Simulation summary

- VFeCoNi (space group Pmmm): LDA orbital magnetic moment μL of the most magnetic species 0.045 μB
- CrRh3 (space group Pm-3m), -1% biaxial strain in the (001) plane: PBEsol orbital magnetic moment μL of the most magnetic species -0.002 μB, strain energy Es 4.016 meV atom⁻¹, direction-averaged in-plane stress σip (positive for tension) -5.012 GPa
- Fe3Ni (space group Cmmm): LDA orbital magnetic moment μL of the most magnetic species 0.049 μB
- Fe2NiB2 (space group P4/mbm): r2SCAN (remark: doubtful) orbital magnetic moment μL of the most magnetic species 0.043 μB
- MnPt5Sb (space group P4/mmm): LDA orbital magnetic moment μL of the most magnetic species 0.057 μB, ν (Hill average) 0.337, vL (polycrystal) 4.412 km s⁻¹, polycrystalline shear wave velocity 2.188 km s⁻¹, θD from elastic constants 289.4 K
- zincblende manganese telluride, +1.5% biaxial strain in the (111) plane: LDA orbital magnetic moment μL of the most magnetic species 0.049 μB, strain energy Es 2.567 meV atom⁻¹, direction-averaged in-plane stress σip (positive for tension) 0.862 GPa
- Heusler Co2MnGa, -2.4% uniaxial strain along [110]: PBEsol orbital magnetic moment μL of the most magnetic species 0.016 μB, strain energy Es 4.969 meV atom⁻¹, σ (uniaxial, tension positive) -6.007 GPa
- RuCo3 (space group P-6m2): rVV10 orbital magnetic moment μL of the most magnetic species 0.083 μB
- FePt3 (space group I4/mmm), +1.5% biaxial strain in the (001) plane: LDA orbital magnetic moment μL of the most magnetic species 0.096 μB, strain energy Es 5.862 meV atom⁻¹, direction-averaged in-plane stress σip (positive for tension) 4.431 GPa
- L12-ordered CoPt3: WC orbital magnetic moment μL of the most magnetic species 0.055 μB
- RhCo2Ni (space group Pmm2), +1.5% biaxial strain in the (001) plane, other dimensions held: PBEsol orbital magnetic moment μL of the most magnetic species 0.078 μB, strain energy Es 8.008 meV atom⁻¹, direction-averaged in-plane stress σip (positive for tension) 7.731 GPa
- FeSiAl (space group I4mm): LDA orbital magnetic moment μL of the most magnetic species 0.017 μB
- HfFe4Al8 (space group I4/mmm), at 5 GPa: r2SCAN (remark: doubtful) orbital magnetic moment μL of the most magnetic species 0.047 μB
- Co3Ga (space group Pm-3m), -1% biaxial strain in the (001) plane: PBEsol orbital magnetic moment μL of the most magnetic species 0.084 μB, strain energy Es 0.758 meV atom⁻¹, direction-averaged in-plane stress σip (positive for tension) -1.143 GPa
- CrCo2Ge (space group Fm-3m): PBEsol orbital magnetic moment μL of the most magnetic species -0.010 μB
- TiTaFeCo (space group F-43m), -3% biaxial strain in the (001) plane: PBEsol orbital magnetic moment μL of the most magnetic species 0.048 μB, strain energy Es 19.96 meV atom⁻¹, direction-averaged in-plane stress σip (positive for tension) -4.019 GPa
- HfTiCoIn (space group P4mm): PBEsol orbital magnetic moment μL of the most magnetic species 0.024 μB
- FeCoPtPd (space group Pmmm): LDA orbital magnetic moment μL of the most magnetic species 0.092 μB
- tetragonal Rh2CoSb: WC orbital magnetic moment μL of the most magnetic species 0.142 μB
- FePdS2 (space group P-6m2), at 4 GPa: r2SCAN (remark: doubtful) orbital magnetic moment μL of the most magnetic species 0.033 μB
- FeCo2Ni (space group I-4m2): LDA orbital magnetic moment μL of the most magnetic species 0.054 μB
- NbRuCoAl (space group Pmmm): BEEF-vdW orbital magnetic moment μL of the most magnetic species 0.041 μB
- Fe3GaIn2 (space group P4/mmm): LDA (remark: doubtful: it relaxed to a cell whose proportions differ from the given one's by over 8%) orbital magnetic moment μL of the most magnetic species 0.054 μB, ν (Hill average) 0.319
- TiFe2Al (space group P4/mmm): PBEsol orbital magnetic moment μL of the most magnetic species 0.024 μB
- Hf2Co3NiSi4 (space group P-4m2): r2SCAN (remark: doubtful) orbital magnetic moment μL of the most magnetic species 0.016 μB
- FeCo2In (space group P4/mmm): PBEsol orbital magnetic moment μL of the most magnetic species 0.063 μB
- FeNiCu2 (space group P4mm): LDA orbital magnetic moment μL of the most magnetic species 0.075 μB
- BaYMn4P4 (space group P4/mmm), at 1.5 GPa: r2SCAN (remark: doubtful) orbital magnetic moment μL of the most magnetic species 0.023 μB
- MnTiF6 (space group Fm-3m): PBEsol (remark: doubtful: the differences between the cells may be largely numerical noise or rounding) orbital magnetic moment μL of the most magnetic species 0.000 μB
- VMnCoPt (space group Pmmm): PBEsol (remark: doubtful) orbital magnetic moment μL of the most magnetic species 0.024 μB, Hill shear modulus 155.6 GPa, VRH Young's modulus 383.4 GPa, ν (Hill average) 0.232, vL (polycrystal) 6.016 km s⁻¹, polycrystalline shear wave velocity 3.554 km s⁻¹
- CoNi2Pd (space group P4/mmm), +2% biaxial strain in the (001) plane: BEEF-vdW orbital magnetic moment μL of the most magnetic species 0.091 μB, strain energy Es 5.075 meV atom⁻¹, direction-averaged in-plane stress σip (positive for tension) 3.194 GPa
- AgMnS2 (space group R3m), on the lattice of AgMnSe2: PBEsol orbital magnetic moment μL of the most magnetic species 0.002 μB